Calculated properties

With r2SCAN+rVV10, we obtain for CdZnS2 (Pna21) (remark: doubtful: it includes the strain energy of another functional's geometry) a ΔEf of -0.9 eV atom⁻¹.
With LDA, we obtain for Ca2Ni2O5 (P4/mmm) a ΔEf of -2.1 eV atom⁻¹.
Calculations on NaNbTe2 (P-6m2, hexagonal) with vdW-DF-cx yield a ΔEf of -0.6 eV atom⁻¹.
Calculations on TiNb2C2 (P4/mbm, tetragonal) with PET-OMat-S (machine-learned potential) yield a ΔEf of -0.3 eV atom⁻¹.
With PBEsol, we obtain for Ba8Cd3Cu3Zn2 (P1, triclinic) a ΔEf of -0.1 eV atom⁻¹.
With LDA, we obtain for LiTlO (P63mc, hexagonal) (remark: doubtful: it includes the strain energy of another functional's geometry) a ΔEf of -1.3 eV atom⁻¹.
With LDA, we obtain for BiRhF6 (R-3, rhombohedral) (remark: doubtful: it includes the strain energy of another functional's geometry) a ΔEf of -2.1 eV atom⁻¹.
With SevenNet-l3i5 (machine-learned potential), we obtain for Mg4Rh8Al3Si (Pm-3m) a ΔEf of -0.8 eV atom⁻¹.
Calculations on Cs2WBr4I2 (I4/mmm, tetragonal) with r2SCAN-L (remark: doubtful: it includes the strain energy of another functional's geometry) yield a ΔEf of -1.2 eV atom⁻¹.
With r2SCAN, we obtain for MgPt5P (P4/mmm, tetragonal) a ΔEf of -0.6 eV atom⁻¹.
With r2SCAN, we obtain for Zr2Ge (P4/nmm) a ΔEf of -0.7 eV atom⁻¹.
With HSE06, we obtain for TiNb3Co2Si4 (C2) a ΔEf of -0.7 eV atom⁻¹.
Calculations on C3H9ClSn (P21/m, monoclinic) with rVV10 yield a ΔEf of -0.3 eV atom⁻¹.
With LAK, we obtain for Cd4Hg2SeTe5 (Cm, monoclinic) (remark: doubtful: it includes the strain energy of another functional's geometry) a ΔEf of -0.4 eV atom⁻¹.
Calculations on Pb2HgZn2Te5 (R3m, rhombohedral) with r2SCAN yield a ΔEf of -0.3 eV atom⁻¹.
Calculations on ScAgSe2 (P-421m) with PBEsol yield a ΔEf of -1.1 eV atom⁻¹.